Calculations on the reaction Ru(Me-amd)2(CO)2* + H* → Ru(Me-amd)(CO)2* + HMe-amd* on Ru(0001) precovered with 10.1 H per nm² (1.59 nm² cell, HMe-amd: N,N'-dimethylacetamidine, Me-amd: N,N'-dimethylacetamidinate) with rev-vdW-DF2 (remark: this method missed its lab check on clean surfaces' barriers; the search may have missed a lower arrangement of the layer; the barrier may be too low, as DFT didn't follow the whole path) yield an activation barrier from the separately adsorbed reactants of 1.40 eV.